First-principles data

crystal, symmetry, theory, average volume per atom [Å3/atom]
rhombohedral Ir1 Ru3 Sc2, R3̄m, r2SCAN, 16.3
tetragonal Al3 B1 P4, P4̄m2, revTPSS, 18.2
hexagonal Li5 Pd1, P6̄2m, r2SCAN, 16.1
tetragonal Hf4 Pt1 Rh1, P4/mmm, PET-MAD-S 1.6 (machine-learned potential), 19.0